Computed values

Task: estimate the DD-PBE0 on HSE06 geometries result for an O_i-O_i pair in alpha-Al2O3 (charge +1, spin 1/2, about C1 symmetry, nucleus: Al with 6 O at 1.77 to 2.16 Å, 2.85 Å from the atom with the most spin).
Answer: ²⁷Al quadrupolar coupling constant -10.6 MHz and spin density integrated over the atom's Voronoi cell 0.002 electrons

Q: What does r2SCAN on HSE06 geometries give for As on N's site in wurtzite AlN [P63mc] (charge +3, spin 1/2, about C1 symmetry, nucleus: Al with 3 N at 1.82 to 1.85 Å and 1 As at 2.51 Å, 2.51 Å from the atom with the most spin)?
A: The ²⁷Al quadrupolar coupling constant is 20.3 MHz and the spin density integrated over the atom's Voronoi cell is 0.051 electrons.